DFT results

ZrTa2C in Cmmm was studied in r²SCAN, where its density of states within about 0.2 eV of the Fermi energy equals 0.527 states/eV per atom and its average Fermi velocity equals 3.911 10⁵ m/s.

Zr2PdSi2 in Immm (at 4.5 GPa) was studied in r2SCAN+rVV10, where its density of states within about 0.2 eV of the Fermi energy equals 0.550 states/eV per atom.

Within AM05, BaAg2As2 in I4/mmm is found to have a density of states within about 0.2 eV of the Fermi energy of 0.406 states/eV per atom.

Within r2SCAN+rVV10, Y2NiPdSi in Imm2 is found to have a density of states within about 0.2 eV of the Fermi energy of 0.688 states/eV per atom.

SrIr2P2 in I4/mmm (-1.5% uniaxial strain along [110]) was studied in SG4, where its density of states within about 0.2 eV of the Fermi energy equals 0.381 states/eV per atom, its energy difference ΔE with respect to the unstrained lattice equals 3.959 meV/atom and its applied uniaxial stress (σ > 0 for tension) equals -4.794 GPa.

Nb2V3Mo in R-3m (-2% biaxial strain in the (0001) plane) was studied in PBEsol (remark: doubtful: the average over energy may be far from the value at the Fermi level itself, and can even change the other way), where its density of states within about 0.2 eV of the Fermi energy equals 0.740 states/eV per atom.

Zr3S4Te2 in P3m1 (at 1.5 GPa) was studied in vdW-DF2, where its density of states within about 0.2 eV of the Fermi energy equals 0.257 states/eV per atom.

Within PBEsol, Pd2CuSn4 in R-3m is found to have a density of states within about 0.2 eV of the Fermi energy of 0.366 states/eV per atom.

Hf5FeZn4 in P4/mmm was studied in HSE06, where its density of states within about 0.2 eV of the Fermi energy equals 0.272 states/eV per atom, its spin polarization near EF equals 5.29 % and its maximum local spin moment equals 1.913 μ_B.

Within WC, FeIrNi6 in P4/mmm is found to have a density of states within about 0.2 eV of the Fermi energy of 1.483 states/eV per atom, a spin polarization near EF of -44.79 % and a maximum local spin moment of 2.867 μ_B.

Within rMS-RPBEl, Sn3Te in P4/mmm (remark: doubtful) is found to have a density of states within about 0.2 eV of the Fermi energy of 0.506 states/eV per atom and an average Fermi velocity of 7.702 10⁵ m/s.

Within HSE06, AgInSn in C2/m (-2% uniaxial strain along [001]) (remark: doubtful: it relaxed to a cell whose proportions differ from the given one's by over 8%) is found to have a density of states within about 0.2 eV of the Fermi energy of 0.396 states/eV per atom, an energy difference ΔE with respect to the unstrained lattice of 1.374 meV/atom and an applied uniaxial stress (σ > 0 for tension) of -0.804 GPa.

Within HSE06+D3(BJ), PtV2S6 in C2/m (+2% uniaxial strain along [010]) is found to have a density of states within about 0.2 eV of the Fermi energy of 0.144 states/eV per atom.

ScPt2Pb in Cmcm was studied in HSE03, where its density of states within about 0.2 eV of the Fermi energy equals 0.371 states/eV per atom.

Within r²SCAN, CdPtSn in F-43m (on the lattice of MgPtSn) is found to have a density of states within about 0.2 eV of the Fermi energy of 0.365 states/eV per atom, an average Fermi velocity of 11.53 10⁵ m/s, a Hill shear modulus of 27.33 GPa, a VRH Young's modulus of 76.71 GPa, an elastic constant C11 of 166.7 GPa and an elastic constant C12 of 115.3 GPa.

Within WC, TaTiMoPd in P4mm (+4.5% shear strain between [100] and [001]) is found to have a density of states within about 0.2 eV of the Fermi energy of 0.797 states/eV per atom and an average Fermi velocity of 3.374 10⁵ m/s.

Within r²SCAN, Ti2InN MAX phase (+0.8% biaxial strain in the (10-10) plane) is found to have a density of states within about 0.2 eV of the Fermi energy of 0.532 states/eV per atom, an energy difference ΔE with respect to the unstrained lattice of 1.596 meV/atom and a half-trace of the in-plane stress tensor (compression negative) of 2.442 GPa.

Ru2AgSn4 in R-3m was studied in PBEsol, where its density of states within about 0.2 eV of the Fermi energy equals 0.584 states/eV per atom.

Mg4Pt2Ag in R-3m (-1.6% biaxial strain in the (0001) plane) was studied in HSE06, where its density of states within about 0.2 eV of the Fermi energy equals 0.280 states/eV per atom.

Ti4CuAl in P4/mmm (-1.5% biaxial strain in the (110) plane) was studied in vdW-DF3-opt1, where its density of states within about 0.2 eV of the Fermi energy equals 0.893 states/eV per atom.

PtAgCuAl in Pmmm (-1.6% biaxial strain in the (001) plane) was studied in SCAN, where its density of states within about 0.2 eV of the Fermi energy equals 0.327 states/eV per atom and its average Fermi velocity equals 7.978 10⁵ m/s.

Within r²SCAN, Y3TiSn2N2 in P3m1 is found to have a density of states within about 0.2 eV of the Fermi energy of 0.436 states/eV per atom, a Hill shear modulus of 63.87 GPa, a VRH Young's modulus of 160.0 GPa, an elastic constant C11 of 182.6 GPa, an elastic constant C12 of 67.14 GPa and an elastic constant C13 of 63.72 GPa.

Within LDA, hcp elemental ruthenium in P6_3/mmc (-1.6% biaxial strain in the (0001) plane) is found to have a density of states within about 0.2 eV of the Fermi energy of 0.725 states/eV per atom, an average Fermi velocity of 7.507 10⁵ m/s and a half-trace of the in-plane stress tensor (compression negative) of -13.21 GPa.

Within r²SCAN, Fe6CoPt2Rh in P4mm is found to have a density of states within about 0.2 eV of the Fermi energy of 0.580 states/eV per atom, a spin polarization near EF of -50.81 % and a maximum local spin moment of 3.256 μ_B.

Within rVV10, Pd2MnGa in Fm-3m (on the lattice of Co2MnGa) is found to have a density of states within about 0.2 eV of the Fermi energy of 0.511 states/eV per atom, an average Fermi velocity of 5.140 10⁵ m/s, a spin polarization near EF of -29.26 % and a maximum local spin moment of 3.351 μ_B.

Within LAK, MgPt5Sn in P4/mmm is found to have a density of states within about 0.2 eV of the Fermi energy of 0.644 states/eV per atom.

Within HSE06, BaAuGa2 in Cmcm is found to have a density of states within about 0.2 eV of the Fermi energy of 0.412 states/eV per atom, a Hill shear modulus of 22.29 GPa, a VRH Young's modulus of 57.96 GPa, a Hill-averaged Poisson ratio of 0.300, a longitudinal wave velocity of the polycrystalline aggregate of 3.154 km/s and a polycrystalline transverse sound velocity of 1.686 km/s.

Within r²SCAN, Sc4FeAl3 in P4/mmm (+0.8% biaxial strain in the (001) plane) is found to have a density of states within about 0.2 eV of the Fermi energy of 0.312 states/eV per atom and a half-trace of the in-plane stress tensor (compression negative) of 0.859 GPa.

Y2TeS in R3m was studied in HSE03, where its density of states within about 0.2 eV of the Fermi energy equals 0.153 states/eV per atom, its average Fermi velocity equals 3.605 10⁵ m/s, its Hill shear modulus equals 49.95 GPa, its VRH Young's modulus equals 124.0 GPa, its ΔE relative to P63/mmc equals 10.55 meV/atom and its Hill-averaged Poisson ratio equals 0.241.

copper monoxide in Cmce (started as Cmc21) was studied in LDA (remark: doubtful: differences from other cells or methods may come from unequal k-meshes, smearings or other settings), where its density of states within about 0.2 eV of the Fermi energy equals 0.852 states/eV per atom.

Within optB88-vdW, HfZrSnSe6 in P3m1 (at 0.5 GPa) is found to have a density of states within about 0.2 eV of the Fermi energy of 0.396 states/eV per atom.

Within LDA, W2VS3Se3 in Cm (+3% biaxial strain in the (100) plane) is found to have a density of states within about 0.2 eV of the Fermi energy of 0.394 states/eV per atom.